Simulation summary

Within r2SCAN, a Ga atom (bonded to 4 O; 2.62 Å from the defect) at interstitial H (charge -1; as a hydroxyl; nearest metals Ga at 2.3 Å, In at 2.4 Å, Ga at 2.4 Å, Ga at 2.6 Å and In at 3.0 Å) in amorphous-phase InGaZnO4 (remark: such values missed their lab check; a learned potential made the glass; metals trap two of the electrons, and in HSE06 such forms are almost never as stable as charge +1; includes a lasting rearrangement of the glass) is found to have a NQCC C_Q for Ga-71 of 22.7 MHz and an asymmetry η_Q of the quadrupole coupling tensor of 0.86.